crystal, space group, theory, result
Ac(CN₂)F, P2₁/m, DFT-r2SCAN, hole mass (at 16° from c) 0.67 m_e; hole mass (at 16° from the normal to the bc plane) 1.5 m_e; hole mass (along b) 3.5 m_e
C₂H₆ONCl, P2₁/m, r2SCAN+rVV10, hole mass (along b) 2.1 m_e; hole mass (at 18° from [10−1]) 6.1 m_e; hole mass (at 14° from [101]) 16 m_e